First-principles data

- pristine (001) facet of m-HfO₂, Cl atom (bonded to 2 Hf of the surface) of reacted SiMe3Cl (split into C3H9Si (on O) and Cl (on Hf)), coverage 0.95 per nm²: r²SCAN+rVV10 (remark: the surface is metastable, as it has a lower form; other products may be lower) minimum Cl–Hf bond distance to the substrate 2.44 angstrom, length of the longest bond from chlorine to surface hafnium 2.94 angstrom, vertical distance above the highest heavy atom of the adsorbate-free surface 0.9 angstrom